SevenNet-0+D3(BJ) (machine-learned potential) run on CaPbHfTiO6 in Pm (remark: doubtful: the cell and its end members may not have kept one structure) finished: energy relative to the composition-weighted average of CaPbTi2O6 and CaPbHf2O6 in their Pmm2 forms = 8.447 meV/atom